DFT results

the (1 1 0) NiRhY4 surface (space group C2/c) (film thickness 12.4 Å) was studied in HSE06, where its calculated band gap equals 0.00 eV.
Within HSE06, the (1 1 0) Fe5Ni3PdPt surface (space group P4mm) (film thickness 3.7 Å) is found to have a calculated band gap of 0.00 eV.
Within rVV10, Al3CuHf3NiPd (space group P-6) is found to have a calculated band gap of 0.00 eV.
Within r2SCAN+D3(BJ)-ATM, the (11-20) surface of Ba2SrAg (space group R3m) (6.8 Å film) is found to have a calculated band gap of 0.00 eV.